| crystal | symmetry | case | theory | remark | surface energy [J/m2] | experiment |
|---|---|---|---|---|---|---|
| TiGe2O6 | C2 | (001) surface, 17.3 Å film | LDA+U | doubtful: it includes the strain energy of another functional's geometry | 0.6 | - |
| Zr2Ir | I4/mcm | (101) surface, 8.5 Å film | PET-OMAD-S (machine-learned potential) | - | 1.8 | - |
| NbZrN2 | P-6m2, #187 | (11-20)-oriented surface, d_slab = 9.1 Å | PBE | doubtful: it includes the strain energy of another functional's geometry | 2.5 | - |
| rutile ZnF2 | P42/mnm | (001) surface, 7.9 Å film | SevenNet-0 (machine-learned potential) | - | 0.7 | - |
| NaLiAl2Se4 | C2221, #20 | (010)-oriented surface, d_slab = 9.6 Å | PBEsol | - | 0.9 | - |
| Zn5S2Se2Te | I-4m2, #119 | (100)-oriented surface, d_slab = 8.1 Å | AM05 | - | 0.4 | - |
| FeMoSi2 | P21, #4 | (001)-oriented surface, d_slab = 14.0 Å | MACE-MPA-0 (machine-learned potential) | - | 2.3 | - |
| Mg2Zn2S3Se | P3m1, #156 | (11-20)-oriented surface, d_slab = 5.9 Å | r2SCAN+SOC | doubtful: it includes the strain energy of another functional's geometry | 0.6 | - |
| NiAs-type AuSn | - | (10-10)-oriented surface, d_slab = 18.8 Å | LDA | doubtful: it includes the strain energy of another functional's geometry | 0.9 | - |
| Na4OBr2 | I4/mmm, #139 | (001)-oriented surface, d_slab = 21.8 Å | PBE | - | 0.2 | - |
| GaBAsSb | R3m, #160 | (11-20)-oriented surface, d_slab = 5.8 Å | PBEsol | - | 0.9 | - |
| bcc tantalum | - | (110)-oriented surface, d_slab = 11.6 Å | EAM (force field) | - | 1.8 | Ta (bcc, Im-3m): mean surface energy 2.8 J/m² |
| Sc3In2N5 | I4/mmm | (110) surface, 9.1 Å film | PET-MAD-S 1.6 (machine-learned potential) | - | 1.2 | - |
| KHS | P21/m | (110) surface, 9.5 Å film | PBE+D3(BJ) | doubtful: it includes the strain energy of another functional's geometry | 0.2 | - |
| rock-salt LuSe | Fm-3m | (110) surface, 4.0 Å film | PBE+D4 | doubtful: it includes the strain energy of another functional's geometry | 1.1 | - |
| W3MoSi8 | Immm | (010) surface, 7.8 Å film | PBEsol | - | 2.7 | - |
| PbSnSTe | Pmmn, #59 | (100)-oriented surface, d_slab = 6.5 Å | PBE | - | 0.4 | - |
| Pt3Se4Te2 | C2/m, #12 | (010)-oriented surface, d_slab = 7.7 Å | PBEsol | - | 1.0 | - |
| matlockite-type BaFCl | P4/nmm | (100) surface, 6.6 Å film | rev-vdW-DF2 | doubtful: it includes the strain energy of another functional's geometry | 0.6 | - |
| niobium diarsenide (NbAs2) | C2/m, #12 | (100)-oriented surface, d_slab = 8.2 Å | PBE | - | 1.4 | - |
| antifluorite diiridium phosphide | - | (111)-oriented surface, d_slab = 12.9 Å | PET-OMat-S (machine-learned potential) | - | 1.9 | - |
| ordered PtGe0.5Si0.5 | P4mm, #99 | (110)-oriented surface, d_slab = 7.3 Å | PBE | doubtful: it includes the strain energy of another functional's geometry | 0.6 | - |
| TiMoCo | Ima2, #46 | (010)-oriented surface, d_slab = 11.7 Å | EAM (force field) | - | 2.1 | - |
| Pd | Fm-3m | (001) surface, 5.8 Å film | MEAM (force field) | - | 1.7 | Pd (fcc, Fm-3m): mean surface energy 2.1 J/m² |
| InGaNSb | R3m | (11-20) surface, 3.9 Å film | PBEsol | - | 0.3 | - |
| AuAg | R-3m, #166 | (10-10)-oriented surface, d_slab = 5.1 Å | WC | doubtful: it includes the strain energy of another functional's geometry | 1.1 | - |
| ordered Sn0.5Si0.5O2 | I-4, #82 | (100)-oriented surface, d_slab = 7.9 Å | MACE-MPA-0 (machine-learned potential) | - | 0.4 | - |
| ordered Pt2Ge0.5Si0.5 | C2/m, #12 | (100)-oriented surface, d_slab = 6.6 Å | PBE | doubtful: it includes the strain energy of another functional's geometry | 1.3 | - |
| TiGeSi | C2/c, #15 | (001)-oriented surface, d_slab = 4.3 Å | PBEsol | - | 1.8 | - |
| NbPS | Immm, #71 | (001)-oriented surface, d_slab = 18.0 Å | PBE | - | 1.2 | - |
| magnesium oxide (MgO) | Fm-3m, #225 | (001)-oriented surface, d_slab = 12.5 Å | SevenNet-0+D3(BJ) (machine-learned potential) | - | 1.3 | surface energy 1.2 J/m² ((001) face, extrapolated to 0 K, cleavage or contact angle) |
| hafnium germanate (HfGeO4) | Cmmm, #65 | (100)-oriented surface, d_slab = 16.5 Å | r²SCAN | - | 1.1 | - |